DFT results

When Al₄Ge₃P₄Si (space group Cm, No. 8) is calculated with DFT-PBEsol, the empirically predicted hardness HV is 7.050 GPa, the longitudinal wave velocity of the polycrystalline aggregate is 6.769 km/s, the polycrystalline shear wave velocity is 3.860 km/s and the θD from elastic constants is 462.2 K.

When AlGa₃In₂P₆ (space group P1, No. 1) is calculated with DFT-PBEsol, the empirically predicted hardness HV is 6.573 GPa, the longitudinal wave velocity of the polycrystalline aggregate is 5.745 km/s, the polycrystalline shear wave velocity is 3.243 km/s and the θD from elastic constants is 384.5 K.

When AsB₄P₃ (space group Cm, No. 8) is calculated with DFT-PBEsol, the empirically predicted hardness HV is 23.28 GPa, the longitudinal wave velocity of the polycrystalline aggregate is 10.05 km/s, the polycrystalline shear wave velocity is 6.503 km/s and the θD from elastic constants is 927.4 K.

When AlAsGa₂In₂P₄ (space group Cm, No. 8) is calculated with DFT-PBEsol, the empirically predicted hardness HV is 6.083 GPa, the longitudinal wave velocity of the polycrystalline aggregate is 5.412 km/s, the polycrystalline shear wave velocity is 3.037 km/s and the θD from elastic constants is 355.8 K.

When As₃B₄P (space group P-43m, No. 215) is calculated with DFT (LDA), the empirically predicted hardness HV is 21.37 GPa, the longitudinal wave velocity of the polycrystalline aggregate is 8.420 km/s, the polycrystalline shear wave velocity is 5.396 km/s and the θD from elastic constants is 755.0 K.

When C₃Ge₄Si₂Sn₃ (space group Cm, No. 8) is calculated with DFT-PBEsol, the empirically predicted hardness HV is 9.128 GPa, the longitudinal wave velocity of the polycrystalline aggregate is 5.648 km/s, the polycrystalline shear wave velocity is 3.321 km/s and the θD from elastic constants is 413.2 K.

We ran PET-OMAD-S (machine-learned potential) on B₃InN₄ (space group P-43m, No. 215) and found that its empirically predicted hardness HV is 23.64 GPa, its longitudinal wave velocity of the polycrystalline aggregate is 9.521 km/s, its polycrystalline shear wave velocity is 5.446 km/s and its θD from elastic constants is 901.0 K.

When Al₄As₃Sb (space group P-43m, No. 215) is calculated with DFT-PBEsol, the empirically predicted hardness HV is 5.459 GPa, the longitudinal wave velocity of the polycrystalline aggregate is 5.439 km/s, the polycrystalline shear wave velocity is 3.054 km/s and the θD from elastic constants is 349.2 K.

When As₇B₈P (space group P3m1, No. 156) is calculated with DFT-PBEsol, the empirically predicted hardness HV is 20.13 GPa, the longitudinal wave velocity of the polycrystalline aggregate is 8.034 km/s, the polycrystalline shear wave velocity is 5.166 km/s and the θD from elastic constants is 712.1 K.

We ran DFT (LDA) on Si2Ge3C (space group Imm2) and found that its empirically predicted hardness HV is 11.72 GPa, its longitudinal wave velocity of the polycrystalline aggregate is 6.758 km/s, its polycrystalline shear wave velocity is 4.103 km/s and its θD from elastic constants is 523.2 K.

When BGaP₂ (space group Cm, No. 8) is calculated with DFT-PBEsol, the empirically predicted hardness HV is 13.01 GPa, the longitudinal wave velocity of the polycrystalline aggregate is 7.776 km/s, the polycrystalline shear wave velocity is 4.722 km/s and the θD from elastic constants is 625.5 K.

When In8P7As (space group F-43m) is calculated with PET-MAD-S 1.6+D3(BJ) (machine-learned potential), the empirically predicted hardness HV is 4.382 GPa, the longitudinal wave velocity of the polycrystalline aggregate is 4.613 km/s, the polycrystalline shear wave velocity is 2.436 km/s and the θD from elastic constants is 274.8 K.

When Al₃GaIn₂P₆ (space group P1, No. 1) is calculated with DFT-PBEsol, the empirically predicted hardness HV is 6.299 GPa, the longitudinal wave velocity of the polycrystalline aggregate is 6.144 km/s, the polycrystalline shear wave velocity is 3.413 km/s and the θD from elastic constants is 404.6 K.

We ran DFT-PBEsol on BGePSi (space group Cc, No. 9) and found that its empirically predicted hardness HV is 13.43 GPa, its longitudinal wave velocity of the polycrystalline aggregate is 7.915 km/s, its polycrystalline shear wave velocity is 4.883 km/s and its θD from elastic constants is 638.3 K.

When Al₇As₄GaP₃Sb (space group Pm, No. 6) is calculated with DFT-PBEsol, the empirically predicted hardness HV is 6.089 GPa, the longitudinal wave velocity of the polycrystalline aggregate is 5.995 km/s, the polycrystalline shear wave velocity is 3.370 km/s and the θD from elastic constants is 394.9 K.

When Al₄Ga₂InP₇ (space group Cm, No. 8) is calculated with DFT-PBEsol, the empirically predicted hardness HV is 6.821 GPa, the longitudinal wave velocity of the polycrystalline aggregate is 6.618 km/s, the polycrystalline shear wave velocity is 3.716 km/s and the θD from elastic constants is 446.3 K.

We ran DFT-PBEsol on AsIn₄NSb₂ (space group Pmm2, No. 25) and found that its empirically predicted hardness HV is 2.963 GPa, its longitudinal wave velocity of the polycrystalline aggregate is 3.671 km/s, its polycrystalline shear wave velocity is 1.803 km/s and its θD from elastic constants is 200.4 K.

When Al₄GaInN₆ (space group Cm, No. 8) is calculated with DFT-PBEsol, the empirically predicted hardness HV is 15.66 GPa, the longitudinal wave velocity of the polycrystalline aggregate is 8.406 km/s, the polycrystalline shear wave velocity is 4.747 km/s and the θD from elastic constants is 700.0 K.

When Al₂AsGaInSb₃ (space group Cm, No. 8) is calculated with DFT-PBEsol, the empirically predicted hardness HV is 4.395 GPa, the longitudinal wave velocity of the polycrystalline aggregate is 4.340 km/s, the polycrystalline shear wave velocity is 2.432 km/s and the θD from elastic constants is 263.4 K.

We ran GAM on Al₄GaInP₂Sb₄ (space group Cm, No. 8) and found that its empirically predicted hardness HV is 5.024 GPa, its longitudinal wave velocity of the polycrystalline aggregate is 4.777 km/s, its polycrystalline shear wave velocity is 2.834 km/s and its θD from elastic constants is 307.3 K.

We ran DFT-PBEsol on AsGa₄P₂Sb (space group I-4, No. 82) and found that its empirically predicted hardness HV is 6.638 GPa, its longitudinal wave velocity of the polycrystalline aggregate is 5.121 km/s, its polycrystalline shear wave velocity is 2.984 km/s and its θD from elastic constants is 348.6 K.